formula  symmetry  case  theory  remark  result
RbAu3Te2  P-3m1  -  PBEsol+D3(BJ)  doubtful: it relaxed to a cell whose proportions differ from the given one's by over 8%  hole conductivity effective mass (directional harmonic mean) 0.323 m_e
FeCu2Ga4  I4/mmm  biaxially strained by -3% in the (100) plane  DFT (PBEsol)  -  lowest ω_opt(Γ) (< 0 if imaginary) 51.15 cm⁻¹
ZrCoCuZn  F-43m  -  MS-B86bl  -  magnetic moment per atom 0.42 μ_B/atom
Tl2ZrF6  P-3m1  -  HSE06 hybrid DFT  -  computed band-gap energy 6.04 eV